MS-B86bl gives the (10-10) surface of Hf3RhAu2Al3 (space group P-62m) (11.5 Å film) a density of states within about 0.2 eV of the Fermi level of 0.492 states/eV per atom.
r2SCAN+D3(BJ) predicts that a two-dimensional (2D) nanosheet of Zr3VS8 (space group R-3m, rhombohedral) (1-layer-thick film) has a density of states within about 0.2 eV of the Fermi level of 0.280 states/eV per atom, a spin polarisation near the Fermi level of 99.23 % and a largest spin moment on one atom of 1.157 μB.
DFT-r2SCAN gives a (101)-oriented surface of Hf2MnB2 (space group P4/mbm, tetragonal) (d_slab = 4.4 Å) a density of states within about 0.2 eV of the Fermi level of 0.547 states/eV per atom.
DFT-HSE06 predicts that a (001)-oriented surface of CoPdNi (space group C2/m, monoclinic) (d_slab = 10.1 Å) has a density of states within about 0.2 eV of the Fermi level of 0.208 states/eV per atom, a spin polarisation near the Fermi level of 6.61 % and a largest spin moment on one atom of 2.281 μB.
rMS-RPBEl gives a (010)-oriented surface of W2Ga2Al7 (space group C2/m, monoclinic) (d_slab = 4.1 Å) a density of states within about 0.2 eV of the Fermi level of 0.804 states/eV per atom.
DFT-HSE06 predicts that a (100)-oriented surface of Ca2MgNi2 (space group Immm, orthorhombic) (d_slab = 6.2 Å) (remark: doubtful) has a density of states within about 0.2 eV of the Fermi level of 0.372 states/eV per atom.
r2SCAN+SOC gives a (110)-oriented surface of WMn2Si (space group Fm-3m, cubic) (d_slab = 4.1 Å) a density of states within about 0.2 eV of the Fermi level of 0.441 states/eV per atom, a largest spin moment on one atom of 2.513 μB and a largest orbital moment on one atom, in size of 0.022 μB.
DFT-HSE06 predicts that a (110)-oriented surface of ScTi4Ir5 (space group P4/mmm, tetragonal) (d_slab = 4.2 Å) has a density of states within about 0.2 eV of the Fermi level of 0.561 states/eV per atom.
DFT-r2SCAN predicts that a (010)-oriented surface of Y2Rh2Zn (space group Immm, orthorhombic) (d_slab = 8.7 Å) has a density of states within about 0.2 eV of the Fermi level of 0.511 states/eV per atom.
DFT (LDA) gives PdS (space group P63/mmc, hexagonal) a density of states within about 0.2 eV of the Fermi level of 0.500 states/eV per atom and a mean Fermi velocity of 3.611 10⁵ m/s.
DFT (LDA) predicts that a (001)-oriented surface of rock-salt YS (d_slab = 10.9 Å) has a density of states within about 0.2 eV of the Fermi level of 0.500 states/eV per atom.
r2SCAN+SOC predicts that the (100) surface of Au3AgSn2 (space group Cmcm) (12.0 Å film) has a density of states within about 0.2 eV of the Fermi level of 0.302 states/eV per atom.
r2SCAN+D3(BJ) predicts that C40 VSi2 (space group P6222) has a density of states within about 0.2 eV of the Fermi level of 0.543 states/eV per atom.
DFT-r2SCAN predicts that a (110)-oriented film of Sr3Zn2Sn4 (≈9-Å-thick layer with the outermost Sn substituted by Pb, indices in the ordered crystal's lattice basis) has a density of states within about 0.2 eV of the Fermi level of 0.487 states/eV per atom.
DFT-PBEsol gives a (001)-oriented surface of K2NbCl2Br4 (space group C2/m, monoclinic) (d_slab = 5.9 Å) a density of states within about 0.2 eV of the Fermi level of 1.079 states/eV per atom.
HSE12 gives a (0001)-oriented surface of C40 NbGe2 (d_slab = 11.3 Å) a density of states within about 0.2 eV of the Fermi level of 0.486 states/eV per atom.
DFT-PBEsol gives a (100)-oriented surface of IrPdGe2 (space group Pmn21, orthorhombic) (d_slab = 7.3 Å) a density of states within about 0.2 eV of the Fermi level of 0.542 states/eV per atom.
DFT-r2SCAN gives LaIrAl (space group P-62m, hexagonal) a density of states within about 0.2 eV of the Fermi level of 0.680 states/eV per atom.
DFT-PBEsol predicts that a (10-10) film of Sc2InN (about 14 Å thick (on the ordered crystal's own axes)) has a density of states within about 0.2 eV of the Fermi level of 0.689 states/eV per atom.
DFT-PBEsol gives a (010)-oriented film of V3W3Cr2 (~8 Å slab cut parallel to the {110} planes of the tetragonal parent structure) a density of states within about 0.2 eV of the Fermi level of 0.834 states/eV per atom.
DFT-PBEsol gives a (010)-oriented surface of FeIr5 (space group Cm, monoclinic) (d_slab = 6.8 Å) a density of states within about 0.2 eV of the Fermi level of 1.393 states/eV per atom, a spin polarisation near the Fermi level of 4.75 % and a largest spin moment on one atom of 2.865 μB.
DFT-PBEsol gives a (100)-oriented surface of LaNiRuGe2 (space group I-4m2, tetragonal) (d_slab = 10.2 Å) a density of states within about 0.2 eV of the Fermi level of 0.481 states/eV per atom.
DFT-HSE06 gives a (110)-oriented surface of L21 YCu2In (d_slab = 6.9 Å) a density of states within about 0.2 eV of the Fermi level of 0.444 states/eV per atom.
r2SCAN+rVV10 predicts that a (010)-oriented surface of V5Cu (space group Cmmm, orthorhombic) (d_slab = 6.0 Å) has a density of states within about 0.2 eV of the Fermi level of 1.827 states/eV per atom.
HISS predicts that a (010)-oriented film of IrRhAl4 (around 7 Å in thickness, indices relative to the ordered structure's axes) has a density of states within about 0.2 eV of the Fermi level of 0.289 states/eV per atom.
BLYP gives a (001)-oriented surface of Pt2GeSn (space group Pmmn, orthorhombic) (d_slab = 13.7 Å) a density of states within about 0.2 eV of the Fermi level of 0.387 states/eV per atom.
DFT-r2SCAN gives a (110)-oriented surface of MgTaIr2 (space group P4/mmm, tetragonal) (d_slab = 4.2 Å) a density of states within about 0.2 eV of the Fermi level of 0.649 states/eV per atom.
v2-sregTM gives Sc2Pt4AlGe (space group Amm2, orthorhombic) a density of states within about 0.2 eV of the Fermi level of 0.283 states/eV per atom.
MS1 gives a (101)-oriented surface of La2Y4Sn3O2 (space group I4/mmm, tetragonal) (d_slab = 4.6 Å) a density of states within about 0.2 eV of the Fermi level of 0.781 states/eV per atom.
GAM predicts that Mn2TiS4 (space group Cm, monoclinic) has a density of states within about 0.2 eV of the Fermi level of 0.508 states/eV per atom, a spin polarisation near the Fermi level of 5.39 % and a largest spin moment on one atom of 3.450 μB.
DFT-HSE06 predicts that a (10-10)-oriented surface of Sc3Au2CuZn3 (space group P-62m, hexagonal) (d_slab = 6.1 Å) has a density of states within about 0.2 eV of the Fermi level of 0.636 states/eV per atom.
DFT-PBEsol predicts that a (11-20)-oriented film of Ge3C (around 7 Å thick, {110} surface in the parent cubic setting) has a density of states within about 0.2 eV of the Fermi level of 0.443 states/eV per atom.